Calculated properties

Calculations on the wet-etch reaction in which liquid water breaks the Si-Si bond of silicon modeled as a Si(SiH3)(OH)2-SiH3 cluster (direct reaction in pure water with 4 more waters included explicitly, no intermediate adduct) with ωB97M-V/SMD//B3LYP-D4 (remark: this method missed its lab check) yield a ΔE‡_elec(gas) contribution to ΔG‡ (25 °C) of 47.0 kJ/mol, an implicit solvation term in ΔG‡ (25 °C) of -19.8 kJ/mol, a contribution of the zero-point energy change to the free energy of activation at 25 °C of 7.4 kJ/mol, a finite-temperature enthalpy correction to the Gibbs free energy barrier (without ZPVE) at 25 °C of -4.5 kJ/mol and an entropic barrier −TΔS‡ at 25 °C of 58.0 kJ/mol.